Crystal; Space group; System; Method; Calculated minimum direct band gap [eV]; measured
BaTiO3; Amm2; -2.4% biaxial strain in the (001) plane; GW (G0W0 from PBE); 3.916; unstrained BaTiO3 (P4mm): smallest direct gap = 3.05 eV (298 K, optical absorption)
Ga3PAs2; P63mc; +1.6% biaxial strain in the (10-10) plane; HSE06@PBE; 1.310; -